{"formula": "intermediate in the aqueous cleavage of the Ge-Ge bond of Ge(GeH3)(OH)2-GeH3 (a cluster model of germanium) by HF2⁻ with NH4⁺", "case": "3 further explicit waters, etchant at 1 mol/L, its parts already together, direct path with no adduct; at this point: with the bond broken and a new group on the center", "xc": "ωB97M-V/SMD//B3LYP-D4", "IAO-derived partial atomic charge on the Ge being displaced [e]": -0.40}
{"formula": "CH3C(O)CHCCH2 adsorbed on Si-terminated IrSi(011) (axes b < a < c) precovered with 2.5 OH per nm²", "case": "surface cell area 1.57 nm²", "xc": "RPBE//rev-vdW-DF2", "remark": "the same calculation in rev-vdW-DF2 missed its lab check on clean surfaces", "surface binding energy of the adsorbate, Eb (negative if bound) [eV]": -1.32, "change in E_ads with respect to the pristine surface (positive = less strongly bound) [eV]": 0.22}
{"formula": "*CHCHCHCHCHCH → *CHCHCHCCHCH + *H over Rh(100)", "xc": "harmonic transition-state theory on rev-vdW-DF2", "remark": "this method missed its lab check on barriers", "log₁₀ of the forward rate constant kf (s⁻¹) at 200 °C": 8.5, "log₁₀ of the forward rate constant kf (s⁻¹) at 300 °C": 9.3, "log₁₀ of the forward rate constant kf (s⁻¹) at 400 °C": 9.9, "log10 of the reverse reaction rate per site in s⁻¹ at unit coverages and 300 °C": 7.6}
{"formula": "perovskite KTaO3 with 2 Ta replaced by Nb in a supercell of 8 formula units", "case": "one quasirandom supercell, unstressed, monoclinic Cm, pseudocubic a ≤ b ≤ c, single domain at T = 0 K under constant strain", "xc": "DFT-PBEsol", "remark": "the same calculation in r2SCAN+rVV10 missed its lab check; functionals disagree over twofold along one direction; functionals disagree on how polar it is; the cell is polar, so this may be a frozen ferroelectric's response; the soft mode is very sensitive to the pseudopotentials", "orientationally averaged static dielectric constant": 208, "static dielectric constant along a": 233, "static dielectric tensor component εbb": 233, "static dielectric constant along c": 158}
{"formula": "gas-phase ion-pair formation e⁻ + Ir(iPr-amd)(C2H4) → Ir(iPr-amd)⁻ (rearranged) + C2H4⁺ + e⁻", "case": "iPr-amd: N,N'-diisopropylacetamidinato", "xc": "B2GP-PLYP-D3(BJ)//ωB97X-D3(BJ)", "remark": "not checked against measurements; includes a large, rough spin-orbit shift; a ground state's spin is unsure; spin-contaminated", "thermochemical onset at 0 K [eV]": 12.37}
{"formula": "α-cristobalite SiO2(101) surface with 4.9 single silanols/nm²", "case": "etch step (*NH)2(*O)SiF + CH3F(g) → (*NH)2SiF2 + *OCH3 (CH3F breaking the Si-O back bond; NH in place of two of the site's O neighbours), 1.63 nm² surface cell", "xc": "r2SCAN+rVV10", "r(Si–F) (newly formed bond, product) [angstrom]": 1.59, "r(O–C) (newly formed bond, product) [angstrom]": 1.44}
{"formula": "hydroxylated monoclinic ZrO2(001), with 7.5 bridging OH per nm², after adsorbing 3.7 HCl per nm²", "case": "1.07 nm² cell", "xc": "r2SCAN+rVV10", "shift of the vacuum level from the unmodified surface, relative to the potential deep in the slab [eV]": 1.30}
{"formula": "baddeleyite-type (P21/c) Hf0.5Zr0.5O2 with Sr substituting 3.12% of the cations, dopant-compensating vacancies on 1.56% of the O sites and additional uncompensated vacancies on 1.56% of the O sites", "case": "fully relaxed Zr16Hf15SrO62 supercell, one special quasi-random structure", "xc": "r2SCAN+rVV10", "remark": "not checked against measurements", "smallest pseudocubic lattice constant [angstrom]": 5.113, "length of the middle pseudocubic axis [angstrom]": 5.219, "pseudocubic long-axis length [angstrom]": 5.274}
{"formula": "clean (110) surface of InAs", "case": "reaction In(CH3)3(g) → In(CH3)2* + CH3* (dissociative adsorption; In(CH3)2 goes to the As atom and CH3 to the In atom) at two bonded surface atoms (bare In and bare As), 1.57 nm² surface cell", "xc": "ωB97M-V//r2SCAN+rVV10", "remark": "not checked against measurements", "energy of adsorption before reaction, with negative values for bound states [eV]": -1.21, "E(product) − E(separated reactants) [eV]": -1.58}
{"formula": "gaseous SnMe2", "case": "name: dimethyltin", "xc": "G0W0@ωB97X-D3(BJ)//ωB97X-D3(BJ)", "remark": "not checked against measurements", "vertical ionization energy from occupied level 2 (counted from the HOMO, degenerate levels as one) [eV]": 9.8, "vertical ionization energy from occupied level 3 (counted from the HOMO, degenerate levels as one) [eV]": 13.6, "vertical ionization energy from occupied level 4 (counted from the HOMO, degenerate levels as one) [eV]": 14.0, "vertical ionization energy from occupied level 5 (counted from the HOMO, degenerate levels as one) [eV]": 14.4, "vertical ionization energy from occupied level 6 (counted from the HOMO, degenerate levels as one) [eV]": 21.6, "vertical ionization energy from occupied level 7 (counted from the HOMO, degenerate levels as one) [eV]": 22.1}
{"formula": "GaN (P63mc) at a doping level of 1.2×10²¹ cm⁻³ (2.78% substitution of Ga by Al)", "case": "periodic charge-neutral doping, pristine r2SCAN lattice constants", "xc": "DFT (r2SCAN)", "remark": "not checked against measurements", "average linear lattice strain if the cell were allowed to relax [%]": -0.086, "lattice strain Δc/c₀ at zero stress [%]": -0.102, "lattice strain ε⊥c for an unconstrained cell [%]": -0.077, "fractional lattice constant change divided by dopant number density [Å3]": -0.70, "calculated strain-only band gap change ΔEg on doping [eV]": 0.018}
{"formula": "H-terminated InN(0001) apart from the reaction site", "case": "reaction NH2* + H* → NH3(g) (recombinative desorption) at two neighbouring top atoms (In-NH2 and In-H), three out of four top-layer atoms carry H, 1.30 nm² simulation cell", "xc": "RPBE//r2SCAN+rVV10", "remark": "not checked against measurements; the surface rearranged as it relaxed", "ΔE to the non-interacting products (reaction energy) [eV]": 0.53}
{"formula": "Si dangling bond (backed by two Si and one O) with added Cl near the interface of SiO2 on Si0.75Ge0.25(001) strained to Si", "case": "0.8 Å deep in Si0.75Ge0.25, measured from interface 2", "xc": "DFT (r2SCAN)", "remark": "one site in one model; shallow levels aren't counted; a lower structure may be missing", "thermodynamically stable charge state for all Fermi levels in the Si0.75Ge0.25 gap [e]": 0.00}
{"formula": "rutile GeO2 (P42/mnm) with a 2.08% W fraction on the Ge sublattice (7.5×10²⁰ cm⁻³)", "case": "periodic neutral doping, host r2SCAN lattice, site symmetry 2/m 2/m 2/m, without spin-orbit coupling", "xc": "DFT (r2SCAN)", "remark": "the same calculation in HSE06 missed its lab check; another form is close in energy, and other methods may prefer it; dopant states pin the Fermi level, so the carrier count is an estimate", "electron optical mass parallel to c for the rigid-band host at equal carrier concentration [m_e]": 0.258, "m_opt,⊥c (undoped host, RBA, matched electron concentration) [m_e]": 0.325}
{"formula": "a shorted capacitor of tetragonal (P4mm) BaTiO3 (001) between Pt(001) electrodes", "case": "17 cation planes thick, ending in BaO, fcc Pt strained to fit the film, abrupt single-domain model, with Pb in place of all the outermost cations at its top interface, polarized away from the top interface, planes counted from the interface that the polarization points away from", "xc": "r2SCAN+rVV10", "remark": "not checked against measurements", "polar cation–anion offset (out of plane, cation plane no. 13) [angstrom]": 0.14, "polar cation–anion offset (out of plane, cation plane no. 14) [angstrom]": 0.15, "polar cation–anion offset (out of plane, cation plane no. 15) [angstrom]": 0.15, "polar cation–anion offset (out of plane, cation plane no. 16) [angstrom]": 0.15, "polar cation–anion offset (out of plane, cation plane no. 17) [angstrom]": 0.17}
{"formula": "quartz-type germanium oxide", "case": "Hf_Ge–H_i pair, charge 0, spin 1/2, about C1 symmetry, nucleus: Hf with 4 O at 1.91 to 2.02 Å, part of the defect, 3.07 Å from the atom with the most spin", "xc": "hybrid DFT (HSE06)", "remark": "this charge is never the stable one; the isotropic part lacks core polarization", "¹⁷⁷Hf Fermi contact hyperfine interaction [MHz]": 54.7, "¹⁷⁷Hf dipolar HFC A_dip (A∥ = A_iso + 2A_dip) [MHz]": 5.56}
{"formula": "cubic boron arsenide", "case": "point defect Ta_i, most stable configuration on the diffusion path", "xc": "DFT-PBEsol", "remark": "a rival form or path lies close; not checked against measurements", "minimum principal component of the elastic dipole tensor for q = 0 (positive = expansive) [eV]": 13.9, "middle principal value of the elastic dipole tensor Pij at q = 0 (positive = expands the crystal) [eV]": 13.9, "largest eigenvalue of the defect force-dipole tensor at charge 0 (positive when the defect expands the lattice) [eV]": 29.8}
{"formula": "amorphous InGaO_x (In/Ga = 2/1)", "case": "H atom (of a hydroxyl; nearest O at 0.980 and 1.84 Å; its O has In at 2.18 Å (which has 4 O), In at 2.23 Å (6 O), In at 2.32 Å (7 O)) at interstitial H (charge -1; as a hydroxyl; nearest metals In at 2.6 Å, In at 2.8 Å, In at 2.8 Å, In at 2.8 Å and Ga at 2.8 Å)", "xc": "DFT (r2SCAN)", "remark": "such values missed their lab check, which had only other elements; a learned potential made the glass; metals trap two of the electrons, and in HSE06 such forms are almost never as stable as charge +1; includes a lasting rearrangement of the glass", "nuclear quadrupole coupling constant C_Q of ²H [MHz]": 0.244, "quadrupolar asymmetry parameter ηQ": 0.04}
{"formula": "amorphous phase of In-Ga-Zn-O with 3:2:1 cation stoichiometry", "case": "In atom (bonded to 6 O; 3.12 Å from the defect) at an O vacancy holding one H (charge +1; as H on metal; the missing O was bonded to 2 In, 1 Ga and 1 Zn; nearest metals Ga at 1.9 Å, Zn at 2.1 Å, In at 2.3 Å, In at 2.7 Å and In at 3.2 Å)", "xc": "DFT (r2SCAN)", "remark": "not checked against measurements; a learned potential made the glass; without the cell's charged background, about 0.2 eV higher per unit of positive charge; with the core hole its sign may differ", "initial-state ΔBE(In 1s) vs. the In mean in the defect-free film [eV]": 0.69, "defect-induced initial-state shift in the In 1s binding energy of the same atom [eV]": 0.10}
{"formula": "Ir(111) covered by a quarter monolayer of fcc-hollow O in a (2×2) structure", "case": "band of the antisymmetric C-H stretch of CH3 bonded to Pt (6 modes per cell) at the reacting site after the step Pt(MeCp)Me3 → C9H15Pt* + H* (Pt(MeCp)Me3 dissociates at a C-H bond of the ring's methyl), cell area 1.0 nm²", "xc": "DFT-PBEsol", "remark": "not checked against measurements; the product may have lower forms", "per-cell infrared absorption intensity for light polarized normal to the surface [km/mol]": 32}
{"formula": "theta-aluminium oxide", "case": "Hf_Al–V_Al pair, most stable configuration on the diffusion path", "xc": "hybrid DFT (HSE06)", "remark": "a rival form or path lies close; not checked against measurements", "P_min (q = -2, EF at VBM), lowest principal value of the elastic dipole tensor Pij (P > 0 for expansion) [eV]": 5.2, "second-largest principal value of the elastic dipole tensor Pij at q = -2 with the Fermi level at the valence band edge (positive sign for expansion) [eV]": 13.1, "largest principal value of the elastic dipole tensor in charge state -2 with the Fermi level at the VBM (positive for lattice expansion) [eV]": 23.5}
{"formula": "LiF (100) surface", "case": "ligand transfer F* + Al(NMe2)3 → NMe2* + AlF(NMe2)2, which hands NMe2 to a top Li atom (originally bonded to 5 F), 1.18 nm² surface cell", "xc": "rev-vdW-DF2//r2SCAN+rVV10", "remark": "not checked against measurements; a surface atom is also pulled from its site", "energy of the adsorbed product state with respect to the separated reactants [eV]": 0.84}
{"formula": "IGZO", "sg": "P2/m", "case": "Hf_In–O_i pair, cation-ordered structure, In site coordinated by 6 O, average distance 2.19 Å, total magnetic moment 1 μB for q = +2 and 0 μB for q = +1", "xc": "hybrid DFT (HSE06)", "remark": "such barriers missed their lab check, and real ones can be far lower", "height of the crossing point above the initial-state minimum in the configuration coordinate diagram, electron capture at q = +2 [eV]": 0.15, "classical barrier for hole capture at charge state +1 (configuration-coordinate diagram) [eV]": 0.12}
{"formula": "clean W(110) dosed with 14.2 F atoms per nm²", "case": "one impact of a neutral 15 eV Ar atom, incident along the normal, aimed at a point 0.1 Å from the middle of the widest gap between the top atoms, on a line that passes 1.92 Å from F 1.6 Å above the top and 1.74 Å from F 1.2 Å above the top, slab at 0 K, depths below the host's highest atom, negative above it", "xc": "r2SCAN molecular dynamics", "remark": "one trajectory, not a mean", "instantaneous projectile kinetic energy (t = 1.3 fs) [eV]": 15.02, "instantaneous projectile kinetic energy (t = 8.9 fs) [eV]": 14.87, "instantaneous projectile kinetic energy (t = 16.6 fs) [eV]": 13.98, "instantaneous projectile kinetic energy (t = 24.4 fs) [eV]": 11.10, "instantaneous projectile kinetic energy (t = 35 fs) [eV]": 5.08, "instantaneous projectile kinetic energy (t = 41.5 fs) [eV]": 1.02}
{"formula": "(001)-oriented monoclinic HfO2 on amorphous SiO2", "case": "O atom (bonded to 2 Si at 1.57 to 1.76 Å with an angle of 133°; 2.3 Å from the defect's centre; 5.0 Å into the amorphous SiO2 from the interface) at interstitial H (charge -1; 4.7 Å into the amorphous SiO2 from the interface) in a stack", "xc": "PBEsol ΔSCF on HSE06 geometries", "remark": "atoms' shifts narrowly missed their lab check; one small model of the interface", "ΔBE (O 1s, same atom, with defect minus without) [eV]": -2.59, "O 1s binding-energy shift excluding final-state screening, vs. the same atom with no defect [eV]": -2.31, "screening part of the defect-induced O 1s core-level shift (same atom, with vs. without the defect) [eV]": -0.28}
{"formula": "the gas-phase ligand exchange PtHCl(CO)2 + SiH4 → PtH2(CO)2 + SiH3Cl", "xc": "transition-state theory with Eckart tunneling on CCSD(T)//ωB97X-D3(BJ)", "remark": "not checked against measurements; its basis overbinds saddles with such heavy atoms, so the barrier is probably too low", "log10 of the high-pressure-limit rate constant (cm³ molecule⁻¹ s⁻¹) at 100 °C": -23.3, "log10 of the high-pressure-limit rate constant (cm³ molecule⁻¹ s⁻¹) at 200 °C": -21.2, "log10 of the high-pressure-limit rate constant (cm³ molecule⁻¹ s⁻¹) at 300 °C": -19.9, "log10 of the high-pressure-limit rate constant (cm³ molecule⁻¹ s⁻¹) at 400 °C": -18.9}
{"formula": "Y at the Cu/SiO2 coincidence phase boundary, (111) plane of Cu against the O-terminated (0001) plane of α-quartz SiO2", "case": "Γ = 1/0.66 atoms/nm², 4:1 interface supercell, twisted by 0°, SiO2 lattice strained 2.8% and 2.8%", "xc": "DFT-PBEsol", "remark": "the same calculation in r2SCAN missed its lab check; an idealized interface, with no sites tried inside the SiO2; may depend strongly on the coverage; the conductor would break within itself first; the bare oxygen-rich face may have a lower form", "Rice-Wang change in work of separation per solute atom, solute on the Cu fracture surface (negative if embrittling) [eV]": 3.11}
{"formula": "Al(CH3)3 adsorbed on the CH3-precovered (6.6 nm⁻²), Al/Co-terminated CoAl(110) surface", "case": "surface cell area 0.91 nm²", "xc": "rev-vdW-DF2", "remark": "this method missed its lab check on clean surfaces", "surface binding energy of the adsorbate, Eb (negative if bound) [eV]": -0.53}
{"formula": "pyrrole adsorbed on bare monoclinic HfO2(-111)", "case": "molecular adsorption, coverage 0.76 nm⁻²", "xc": "ωB97M-V//r2SCAN+rVV10", "adsorption energy, negative when adsorption is favourable [eV]": -1.39}
{"formula": "ligand-exchange pathway from YCl3 + Zn(C2H5)2 to Y(C2H5)Cl2 + Zn(C2H5)Cl in the gas phase", "xc": "r2SCAN-D4//ωB97X-D3(BJ)", "remark": "not checked against measurements", "ΔHr(T = 298 K) [kJ mol⁻¹]": 59.9}
{"formula": "isolated system of one neutral osmium atom and one neutral mercury atom", "case": "lowest of the calculated electronic states", "xc": "scalar-relativistic r2SCAN", "highest occupied molecular orbital energy at a separation of 1 Å [eV]": -4.92, "highest occupied molecular orbital energy at a separation of 1.1 Å [eV]": -5.18, "highest occupied molecular orbital energy at a separation of 1.2 Å [eV]": -5.33, "highest occupied molecular orbital energy at a separation of 1.3 Å [eV]": -5.14, "highest occupied molecular orbital energy at a separation of 1.4 Å [eV]": -4.84, "highest occupied molecular orbital energy at a separation of 1.5 Å [eV]": -4.68}
{"formula": "gas-phase dissociative electron attachment e⁻ + ZrH(iPr)3 → ZrH(iPr)2⁻ (rearranged) + iPr", "xc": "PBE0-D3(BJ)//ωB97X-D3(BJ)", "remark": "not checked against measurements; a ground state's spin is unsure", "thermochemical onset at 0 K [eV]": 2.40}